Computed values

compound  symmetry  case  method  remark  DOS within ~0.4 eV of E_F [states/eV per atom]
InBP2  R3m  tellurium on the phosphorus site (4-fold site), 1 out of 14  r2SCAN meta-GGA  -  0.198
SrZrIn6  P4/mmm  Al substituting for In (next to 8 In, 2 Sr and 2 Zr), 16.7% Al  LAK  -  0.445
ordered Hf0.5Zr0.5C  R-3m  chlorine on the carbon site, 1 out of 14  DFT (PBEsol)  -  0.194
NbWSe3Te  P3m1  -  DFT (PBE)  doubtful: the average over energy may be far from the value at the Fermi level itself, and can even change the other way  0.457